First-principles data

rev-vdW-DF2 predicts that Ta(NH2)Cp2 adsorbed on N-terminated ε-TaN(10-11) has a shortest Ta–N bond length between adsorbate and surface of 2.10 Å, a minimum Ta-Ta bond length between adsorbate and surface of 2.88 Å, a shortest C–Ta bond length between adsorbate and surface of 2.36 Å, a shortest H–Ta bond length between adsorbate and surface of 2.11 Å, a shortest N–Ta bond length between adsorbate and surface of 2.17 Å and a maximum Ta-C bond length within the adsorbate of 2.47 Å.